Calculated properties

KHClI [No. 6], under 8 GPa / r2SCAN+SOC / volume per atom: 22.5 Å^3/atom
K<sub>2</sub>TlTaSe<sub>4</sub> [No. 121], -3.6% (001) biaxial strain, out-of-plane dimension fixed / DFT-PBEsol (remark: without LO-TO splitting) / ω<sub>max</sub>(Γ): 272 1/cm